DFT results

Crystal  System  Functional  Remark  Result
zincite (zinc monoxide)  selenium atom occupying an oxygen lattice site, charge +1, spin 1/2, about C1 symmetry, nucleus: O with 4 Zn at 1.95 to 1.99 Å, 3.27 Å from the atom with the most spin  HSE  -  a_iso(¹⁷O) -13.2 MHz; ¹⁷O anisotropic HFCC A_aniso (A∥ = A_iso + 2A_aniso) -11.1 MHz; ¹⁷O quadrupolar coupling constant CQ 0.74 MHz; EFG asymmetry parameter η 0.76; spin-up minus spin-down electron count in the atom's Voronoi cell 0.066 electrons; s-projected spin magnetization within the atom's PAW sphere 0.002 electrons
A-lanthanum sesquioxide  oxygen monovacancy adjacent to an oxygen monovacancy, charge -3, spin 3/2, on the O site with 4 La at a mean 2.39 Å and the O site with 4 La at a mean 2.39 Å, about C2h symmetry, nucleus: O with 4 La at 2.33 to 2.44 Å, 4.6 Å from the atom with the most spin, mean of 4 alike  PBEsol on HSE06 geometries  the ground state is unsure  a_iso(¹⁷O) -0.15 MHz; ¹⁷O anisotropic HFCC A_aniso (A∥ = A_iso + 2A_aniso) -0.44 MHz; spin-up minus spin-down electron count in the atom's Voronoi cell 0.035 electrons